DFT results

Task: estimate the MACE-MPA-0 (machine-learned potential) result for L21 Co₂GaZr.
Answer: formation enthalpy -0.44 eV atom⁻¹

Q: What does hybrid DFT (HSE06) give for C₆H₁₈Cr₂N₁₂ (R-3, no. 148) (ε_[1-100] = +0.8%, uniaxial)?
A: The calculated energy band gap is 4.69 eV.

Q: What does BEEF-vdW give for AgAu₄Ba₂Sb₃ (P-4m2, no. 115)?
A: The DOS near EF (about ±0.2 eV) is 0.293 states/eV per atom.

Task: estimate the PET-MAD-S 1.6 (machine-learned potential) result for AgF₂H (R-3m, no. 166).
Answer: Voigt–Reuss–Hill shear modulus 3.23 GPa, E_VRH 9.47 GPa, elastic constant C11 47.17 GPa, elastic constant C12 39.37 GPa, elastic constant C13 52.82 GPa and elastic constant C33 88.55 GPa

Q: What does MACE-MPA-0 (machine-learned potential) give for SbAl4PAs4 (Imm2) (remark: without LO-TO splitting)?
A: The maximum zone-center phonon frequency (no LO-TO splitting) is 403 cm-1.

Task: estimate the MEAM (force field) result for NiV₃ (Pm-3n, no. 223) (ε_[111] = -3%, uniaxial).
Answer: strain energy per atom 2.938 meV/atom and applied uniaxial stress (σ > 0 for tension) -2.241 GPa

Q: What does DFT-PBEsol give for YGaO3 (Pm-3m) (remark: without LO-TO splitting)?
A: The maximum zone-center phonon frequency (no LO-TO splitting) is 745 cm-1.

Q: What does r²SCAN+D3(BJ) give for C₇H₇NO₃S (P-1, no. 2)?
A: The lowest zone-center optical phonon frequency (negative if imaginary) is 40.44 cm-1.

Q: What does r²SCAN+rVV10 give for Cl₆PtS₂ (P-1, no. 2) (remark: doubtful)?
A: The CBM effective mass is 0.82 m_e.

Task: estimate the AM05 result for Ga₂PbTe₄ (Cccm, no. 66).
Answer: formation enthalpy -0.32 eV atom⁻¹

Task: estimate the PBEsol+SOC result for Cu₂NiPd₃ (P4/mmm, no. 123).
Answer: net magnetic moment μ 0.22 μB/atom

Task: estimate the TASK result for Li₂Rb₂S₄Zr (C222, no. 21).
Answer: calculated minimum direct band gap 4.022 eV

Q: What does MVS give for Ge₄P₄Ru (P1, no. 1) (ε_[100] = -2.25%, uniaxial)?
A: The calculated minimum direct band gap is 1.638 eV.

Q: What does DFT-PBEsol give for AlO₃Ru (R-3, no. 148)?
A: The DOS near EF (about ±0.2 eV) is 0.404 states/eV per atom, the spin polarisation near the Fermi level is -90.13 % and the maximum atom-resolved spin moment is 0.874 μ_B.

Q: What does DFT (r2SCAN) give for ordered CaAuAs₀.₅Sb₀.₅ (P3m1, no. 156) ((0001) biaxial strain, ε = +3%)?
A: The atomic volume is 24.8 Å³/atom.

Q: What does DFT-PBEsol give for Fe4Ir2GaSi (P-4m2)?
A: The atomic volume is 12.2 Å³/atom.

Q: What does HSEsol give for Pt6InAl (P4/mmm)?
A: The DOS near EF (about ±0.2 eV) is 0.536 states/eV per atom.

Task: estimate the optB88-vdW result for CdCu₂SeSnTe₃ (Cm, no. 8).
Answer: DOS near EF (about ±0.4 eV) 0.154 states/eV per atom

Task: estimate the DFT-PBEsol result for Ge₃Nb₂Ti₂ (R-3m, no. 166).
Answer: DOS near EF (about ±0.2 eV) 0.438 states/eV per atom

Q: What does DFT (r2SCAN) give for Bi₂GdNi (P4/nmm, no. 129)?
A: The DOS near EF (about ±0.2 eV) is 0.602 states/eV per atom, the spin polarisation near the Fermi level is -9.53 % and the maximum atom-resolved spin moment is 6.813 μ_B.

Q: What does WC give for Pb₂S₂SeZn (Cmc2₁, no. 36)?
A: The hole conductivity effective mass (directional harmonic mean) is 0.768 m_e.

Q: What does MACE-MPA-0 (machine-learned potential) give for CrGa (Pm-3m, no. 221) (+1.6% axial strain along [111] at fixed cross-section)?
A: The strain energy per atom is 2.228 meV/atom and the applied uniaxial stress (σ > 0 for tension) is 2.974 GPa.

Q: What does PET-OMAD-S (machine-learned potential) give for Pb₅SeSnTe₅ (Cm, no. 8)?
A: The atomic volume is 32.2 Å³/atom.

Q: What does hybrid DFT (HSE06) give for BiCdPSr₂ (P2₁/m, no. 11) (lattice parameters set to Sr₂ZnPBi values)?
A: The calculated minimum direct band gap is 0.690 eV.

Task: estimate the GW (G₀W₀@r²SCAN) result for Ca₂O₃Zn (P-3m1, no. 164).
Answer: calculated minimum direct band gap 5.224 eV

Q: What does SevenNet-l3i5 (machine-learned potential) give for Al₃Nb₂Pt (P6₃/mmc, no. 194)?
A: The bulk modulus B is 170 GPa.

Task: estimate the DFT (LDA) result for AlCoCuNi (Pmmm, no. 47) (remark: doubtful: it relaxed to a cell whose proportions differ from the given one's by over 8%).
Answer: DOS near EF (about ±0.2 eV) 0.583 states/eV per atom, average electron speed at the Fermi level 2.535 10⁵ m/s and maximum atom-resolved spin moment 0.000 μ_B

Task: estimate the mBEEF result for Al₃Ir₄Ti (P4/mmm, no. 123) (remark: doubtful: it includes the strain energy of another functional's geometry).
Answer: formation enthalpy -1.07 eV atom⁻¹

Task: estimate the PBE0 result for Sr3Sb2O8 (R-3m) (+2% biaxial strain in the (0001) plane).
Answer: calculated energy band gap 5.04 eV

Q: What does hybrid DFT (HSE06) give for BaIrRhSn₂ (I-4m2, no. 119) ((100) biaxial strain, ε = -1.2%)?
A: The atomic volume is 23.5 Å³/atom.

Q: What does LAK give for Ga₂S₆Sr₃ (I4/mmm, no. 139) (remark: doubtful: it includes the strain energy of another functional's geometry)?
A: The formation enthalpy is -1.60 eV atom⁻¹.

Task: estimate the SevenNet-l3i5 (machine-learned potential) result for MnZn3Te2Se2 (Cmm2) (remark: not the ground state).
Answer: atomic volume 26.8 Å³/atom